[LAK ΔSCF on r²SCAN geometries] amorphous InGaZnO4 with a low mass density of 4.75 g cm⁻³, Ga atom (neighbours O at 1.80, 1.81, 1.84 and 1.88 Å; nearest metal In at 2.99 Å; 2.21 Å from the defect) at an O vacancy (charge +2; the missing O was bonded to 3 In and 1 Ga; nearest metals In at 2.0 Å, Ga at 2.2 Å, In at 2.4 Å, In at 2.8 Å and Zn at 3.5 Å) (remark: not checked against measurements; a learned potential made the glass; without the cell's charged background, about 0.2 eV higher per unit of positive charge): Ga 2p core-level binding energy shift relative to the Ga average in the defect-free film = -0.48 eV